[rev-vdW-DF2] elementary step CH₂OH* → CHOH* + H* on the Al/Cu-terminated θ-CuAl₂(101) surface: C–H distance in the transition state, breaking bond = 1.78 Å, magnitude of the imaginary frequency at the transition state in the rigid-slab approximation = 966 cm^-1, Bader charge on the adsorbate in the transition state (net) = -1.23 e, ΔZPE‡ (forward) = -0.15 eV
[r2SCAN+rVV10] c-CeO₂(111) (fluorite, Fm-3m, free-standing slab, 5 cation layers), with 3 adsorbed HCl per face in a 51 Å² surface unit cell (remark: not checked against measurements): distance between cation planes 1 and 2, counting inward from the surface (average of top and bottom faces) = 3.135 Å, distance between cation planes 2 and 3, counting inward from the surface (average of top and bottom faces) = 3.132 Å
[hybrid DFT (HSE06)] quartz-type germanium(IV) oxide, Be_Ge (remark: not converged with the cell's size; the host's gap may be too narrow): trap level Et − Ev (3+/2+) = 0.76 eV, trap depth Ec − Et (3+/2+) = 4.82 eV, trap level Et − Ev (2+/-) = 2.11 eV, trap depth Ec − Et (2+/-) = 3.47 eV
[PBE0-D3(BJ)/SMD//B3LYP-D4 with no outer waters] aqueous conversion of [Hf(C3H2O4)2(OH)(H2O)2]⁻ (pentagonal bipyramidal, singlet, ligand bound by 4 carboxyl O) to [Hf(C3H2O4)2(OH)(H2O)]⁻ (octahedral, singlet, ligand bound by 4 carboxyl O), balanced by liquid water; ligand, in any protonation state: malonate (remark: not checked against measurements): standard Gibbs energy change at 25 °C = -8.3 kJ/mol
[r2SCAN+rVV10 + harmonic transition-state theory on rescaled r2SCAN geometries and vibrations] trinickel silicide (space group Pm3̄m), Br diffusing interstitially, Br_Si at rest (Si ejected), p(HBr) = p(H₂) = 1 bar, infinite dilution, compound formation suppressed (remark: not checked against measurements; the small cell strains the interstitial, raising its energy; the small cell strains the saddle, raising its energy; one saddle of the network is mostly a move of host atoms, with an assumed prefactor; reaching this path from the most stable site may cost more): log₁₀ of the permeability Φ (atoms m⁻¹ s⁻¹) at 100 °C = -105.0, log₁₀ of the permeability Φ (atoms m⁻¹ s⁻¹) at 400 °C = -50.6, log₁₀ of the permeability Φ (atoms m⁻¹ s⁻¹) at 800 °C = -25.3
[ωB97M-V/SMD//B3LYP-D4] SnF₃–OSn(OH)₃ + H2O (aqueous Sn–O cleavage, SnO₂ cluster model), model with 3 extra explicit waters, bond hydrolysis in pure water (remark: this method missed its lab check; the metal has fewer neighbors than in many solids, so may react far more easily than its film; the metal may hold too few waters; ωB97M-V's barriers on metals are below measured ones; forms with a further bridge, which can be much lower, were left out): Gibbs free energy barrier at 25 °C (largest rise from the reactants or any preceding minimum) = 64.8 kJ/mol, common logarithm of the transition-state theory (TST) rate per bond per second in pure water at 25 °C = 1.4
[HSE06 ΔSCF on r2SCAN geometries] InGaZnO₄ (amorphous), metal with a share of the trapped electrons at an O vacancy holding one H (charge -1; with two electrons trapped on metals) (remark: not checked against measurements; a learned potential made the glass; some sites may ionize in a larger cell; some sites aren't minima in HSE06; some sites include a lasting rearrangement of the glass; most sites are probably less stable than at charge +1): site-to-site variation (1σ) in the Ga 2p core-level shift across the 36 sites where the atom in question is Ga = 0.30 eV
[r2SCAN ΔSCF on r2SCAN+rVV10 geometries] bare Al(111), N atom (bonded to 2 C and Zr, and to Al of the surface; one of 2 alike) of intact adsorbed Zr(NMe2)4, coverage 0.91 per nm² (remark: its lab check passed, but had no case like this): N 1s core-level binding energy (CLBE, Fermi-level reference, aligned to one measured peak) = 398.64 eV
[ωB97X-D3(BJ)] the gas-phase protolysis SnCl2 + HBr → SnBrCl + HCl: length of the reacting Sn–Cl bond in the first reactant = 2.35 Å, Mayer bond order of the reacting Sn-Cl bond in the first reactant = 1.01, Hirshfeld charge of Sn in the first reactant = 0.49 e, separation between the H and Br atoms of the second reactant's reacting bond = 1.42 Å, MBO(H–Br) for the reacting bond in the second reactant = 0.99
[rev-vdW-DF2] (101) surface of α-cristobalite SiO₂ with 4.9 Q³ silanols/nm², band of the symmetric C-H stretch of CH3 bonded to Ga (2 modes per cell) at the reacting site after the step O-SiMe3* + GaMe3 → O-GaMe2* + SiMe4 (earlier: SiMe3(NMe2) binds at O-H and loses NMe2 as HNMe2), simulation cell of 1.6 nm² (remark: not checked against measurements; the product may have lower forms): IR band intensity per simulation cell (electric field along the surface normal) = 3.2 km/mol
[r2SCAN+rVV10//rev-vdW-DF2] the reaction Ni(CH2CHCH2)(Cp)* → Ni(cyclo[CCHCHCHCH])(CH2CHCH2)* + H* on Al/Ni-terminated NiAl(110) precovered with 12.8 Al per nm², 0.94 nm² cell (remark: the same calculation in rev-vdW-DF2 missed its lab check on clean surfaces' barriers; the surface itself rearranges; a lower path, on which other bonds change too, may exist; it binds differently on the clean surface): ETS(covered) − ETS(clean), both relative to the gas phase = 0.28 eV
[ωB97M-V//ωB97X-D3(BJ)] gaseous TeMePh, name: methyl(phenyl)tellurium: contribution of tellurium 5p atomic orbitals to the molecular orbital that loses an electron on vertical ionization = 78 %, contribution of carbon 2p atomic orbitals to the molecular orbital that loses an electron on vertical ionization = 19 %, r.m.s. radius of the orbital that loses an electron on vertical ionisation = 2.2 Å
[r2SCAN ΔSCF on r2SCAN+rVV10 geometries] bare AlN(10-10), C atom (in C9H17HfN2; bonded to H, 2 C and Hf; one of 5 alike) of reacted HfCp(NMe2)3 (split into C9H17HfN2 (on Al and N) and C2H6N (on Al)), coverage 0.59 per nm² (remark: its lab check passed, but had no case like this; other products may be lower): binding energy Eb of the carbon 1s level with respect to the vacuum level of the surface without adsorbates (calibrated to one measured line) = 290.08 eV
[HISS] beta-gallium sesquioxide, S_O, at the O site with 3 Ga neighbors (average distance 1.91 Å), spin moment 0 μB in the +4 charge state and 1 μB in the +3 charge state, with the +4 charge state in a metastable structure (remark: it has rearranged away from the named sites; the same atoms are lower as another defect; a lower electronic state was found; one charge is never the lowest (negative U); one vibration describes it poorly; the host also self-traps holes; from an extrapolated curve; such barriers missed their lab check, and real ones can be far lower): nonradiative hole capture barrier in the Marcus approximation, charge state +3 before capture = 0.04 eV
[transition-state theory on HSE06//r2SCAN+rVV10 with r2SCAN+rVV10's prefactor] a single Zr adatom on monolayer 1T-ZrS2 (remark: the same calculation in r2SCAN+rVV10 missed its lab check on barriers; the program warned about an electronic state; may depend on the cell and k-mesh; assumes that the spin changes freely along the path): per-path rate constant for hopping in the lowest-barrier direction at 25 °C = 5.4e-07 s⁻¹, per-path rate constant for hopping in the lowest-barrier direction at 100 °C = 0.0033 s⁻¹, per-path rate constant for hopping in the lowest-barrier direction at 250 °C = 71 s⁻¹, per-path rate constant for hopping in the lowest-barrier direction at 400 °C = 18000 s⁻¹
[ωB97M-V//ωB97X-D3(BJ)] the gas-phase oxidative addition Mo(CH2CHCHCH2)2 + CH4 → MoH(CH2CHCHCH2)2(CH3): Eckart tunneling correction factor for the highest transition state on the singlet pathway at 100 °C = 1.5, Eckart tunneling correction factor for the highest transition state on the singlet pathway at 200 °C = 1.3, Eckart tunneling correction factor for the highest transition state on the singlet pathway at 300 °C = 1.2, Eckart tunneling correction factor for the highest transition state on the singlet pathway at 400 °C = 1.1
[DFT (r2SCAN)] TaTiN₂ (space group I4₁/amd), V_Ta–F complex, F next to 6 N, 2 Ta and 1 Ti, with one Ti shifted from its own site onto an Ta site (remark: the real crystal is probably full of vacancies, unlike this ideal one): shortest F-N interatomic distance = 2.16 Å, shortest F-Ta interatomic distance = 2.16 Å, shortest F-Ti interatomic distance = 2.19 Å, d(F–V_Ti) with the vacancy at the nearest ideal Ti site = 0.90 Å
[r2SCAN+rVV10] amorphous Si4O5N2, reaction Si-O + H2 → Si-H + H-O of one molecule with one Si-O bond, at one 1.63 Å bond picked as typical, with the attacked Si bonded to 2 O and 2 N, and the leaving O to 2 Si at an angle of 152° to the bond (remark: this method missed its lab check on reaction energies; a learned potential made the glass): ΔG_rxn (25 °C, each gas at 1 bar) = 2.68 eV, ΔG_rxn (400 °C, each gas at 1 bar) = 3.16 eV, ΔG_rxn (900 °C, each gas at 1 bar) = 3.80 eV
[PBE0-D3(BJ)/SMD//B3LYP-D4] reaction of H₃O⁺(aq) with the AlSb model cluster AlCl₂(H₂O)-SbH₂ that hydrolyzes the Al–Sb bond, hydrolysis reaction, 3 additional explicit waters, etchant concentration 1 mol/L (remark: this method missed its lab check; the change with temperature is unreliable; the metal has fewer neighbors than in many solids, so may react far more easily than its film; the metal may hold too few waters; ωB97M-V's barriers on metals are below measured ones): log10 of the Eyring rate constant per bond (s⁻¹) at 80 °C and 1 M etchant = 4.6, log10 of the Eyring rate constant per bond (s⁻¹) at 160 °C and 1 M etchant = 4.4
[PBEsol on r2SCAN+rVV10 geometries] short-circuited TiN(111)/Al₀.₆₇Sc₀.₃₃N(0001)/TiN(111) capacitor with a wurtzite film and Ti-terminated electrodes, 8 cation planes thick, ordered alloy with zigzag chains of the rarer cation, rock-salt TiN strained to fit the film, abrupt single-domain model, with Sc in place of all the outermost cations at its top interface, polarized toward the top interface (remark: not checked against measurements; the electrode is strained by up to 5.6%): change in electron barrier height at the top interface relative to the stoichiometric interface = -0.34 eV
[LDA on r2SCAN+rVV10 geometries] free-standing (1̄11) slab of monoclinic (P21/c) ZrO₂ with 6 cation layers, unpassivated, 1 Hf on Zr sites per 44 Å² surface cell, dopants in the subsurface cation layer (remark: not checked against measurements): solution energy (taking up monoclinic HfO2 and giving off monoclinic ZrO2) = 0.009 eV per Hf, doping-induced change in the vacuum level difference (dopant-side surface minus opposite surface) = 0.02 eV
[hybrid DFT (HSE06)] zinc telluride (space group F4̄3m), vanadium-for-Zn substitution (remark: this method missed its lab check): maximum stable charge state = 1 e
[DD-PBE0 on HSE06 geometries] beta-trisilicon tetranitride, Tc_Si, charge -2, spin 1/2, about C1 symmetry, nucleus: N with 2 Si at 1.64 Å and 1 Tc at 2.05 Å, 2.05 Å from the atom with the most spin: ¹⁴N isotropic hyperfine coupling constant = 0.02 MHz, nitrogen-14 anisotropic hyperfine parameter (A∥ − a)/2 = 2.37 MHz, Voronoi spin population of the atom = 0.050 electrons
[DFT (r2SCAN)] niobium disilicide (space group P6₂22), suspended (101̄0)-oriented film, 1.2 nm in thickness,, 17 atomic layers, symmetric Si termination, as-cut d12 = 0.66 Å to the subsurface Si layer, T = 300 K, I ∥ [0001] (remark: not checked against measurements): width-normalized ballistic conductance at ΔEF = -0.2 eV = 3.47 G₀/nm, width-normalized ballistic conductance at ΔEF = -0.1 eV = 4.17 G₀/nm, width-normalized ballistic conductance at ΔEF = +0.1 eV = 4.70 G₀/nm, width-normalized ballistic conductance at ΔEF = +0.2 eV = 3.54 G₀/nm